Simulation summary

| Formula | Symmetry | System | Functional | Remark | Result | expt. |
|---|---|---|---|---|---|---|
| HfNbSn (001) | I4/mmm, tetragonal | slab thickness = 7.6 Å | DFT (LDA) | - | density of states within about 0.2 eV of the Fermi level 0.620 states/eV per atom | - |
| SiSn | P-3m1 | (10-10) surface, 7.3 Å film, hydrogen-capped | DFT-PBEsol | - | surface energy relative to the bulk and H2 molecules 0.277 J/m² | - |
| PdNi4 | - | (110) surface slab, approx. thickness: 8 Å, orientation: {210} (parent cubic basis), substitution: Co for outermost Ni | DFT-PBEsol | - | work function 4.35 eV | - |
| ordered AuBr0.5I0.5 | P42cm, tetragonal | ultrathin sheet, 4-layer stack | HSE06+D3(BJ) | - | calculated smallest direct gap 1.350 eV | - |
| strontium hafnium oxide (SrHfO3) | Cmcm, orthorhombic | - | DFT-HSE06 | - | calculated widest gap near the Fermi level 5.584 eV; calculated gap between filled and empty levels 5.584 eV | SrHfO3 (cubic perovskite, Pm-3m): band gap 6.1 eV |
| Hf3Ti3TeS5Se6 | P31m, trigonal | intermediate pair | HSEsol | doubtful: it includes the strain energy of another functional's geometry | interaction energy of the pair (negative for attraction) -0.484 eV | - |
| ordered LiTa0.5Nb0.5O3 | Pmm2, orthorhombic | neutral V_O defect (next to 2 Li, 1 Nb and 1 Ta), 40-atom supercell, referenced to the pure elements | DFT-PBEsol | doubtful | formation energy 5.75 eV | - |
| Ba2CaPt7Al2 | C2/m, monoclinic | Cd_Al defect, 1-in-6 replacement | DFT-r2SCAN | - | lattice constant a 9.763 Å; lattice constant b 5.641 Å; lattice constant c 9.265 Å; mean distance from the doped site to its 6 nearest neighbours 2.650 Å; change in volume per atom 0.979 % | - |